Computed values

Calculations on Y<sub>2</sub>TiGaN (P4/mmm, no. 123) with DFT (r2SCAN) yield an ω<sub>p</sub> of 2.00 eV, an rms electron group velocity at E<sub>F</sub> of 2.89 ×10⁵ m/s, a ρ<sub>0</sub> × λ of 37.5 ×10⁻¹⁶ Ω m², a lowest plasma frequency ω<sub>p</sub> of 1.86 eV, a maximum Drude plasma frequency of 2.26 eV and a best-axis ρλ of 29.9 ×10⁻¹⁶ Ω m².

Calculations on La<sub>3</sub>Ag<sub>2</sub>Sn<sub>4</sub> (C2/m, no. 12) with DFT (r2SCAN) yield an ω<sub>p</sub> of 2.62 eV, an rms electron group velocity at E<sub>F</sub> of 4.39 ×10⁵ m/s, a ρ<sub>0</sub> × λ of 35.1 ×10⁻¹⁶ Ω m², a lowest plasma frequency ω<sub>p</sub> of 1.83 eV, a maximum Drude plasma frequency of 3.19 eV and a best-axis ρλ of 27.4 ×10⁻¹⁶ Ω m².

Calculations on Ni<sub>5</sub>Cu<sub>3</sub>Zn<sub>3</sub> (P1, no. 1) with DFT (r2SCAN) yield an ω<sub>p</sub> of 4.39 eV, an rms electron group velocity at E<sub>F</sub> of 3.92 ×10⁵ m/s, a ρ<sub>0</sub> × λ of 10.7 ×10⁻¹⁶ Ω m², a lowest plasma frequency ω<sub>p</sub> of 3.94 eV, a maximum Drude plasma frequency of 4.72 eV and a best-axis ρλ of 9.31 ×10⁻¹⁶ Ω m².

With DFT (r2SCAN), we obtain for La<sub>2</sub>Zr<sub>3</sub>Si<sub>4</sub> (P2<sub>1</sub>/c, no. 14) an ω<sub>p</sub> of 1.93 eV, an rms electron group velocity at E<sub>F</sub> of 2.13 ×10⁵ m/s, a ρ<sub>0</sub> × λ of 30.4 ×10⁻¹⁶ Ω m², a lowest plasma frequency ω<sub>p</sub> of 1.84 eV, a maximum Drude plasma frequency of 2.02 eV and a best-axis ρλ of 29.3 ×10⁻¹⁶ Ω m².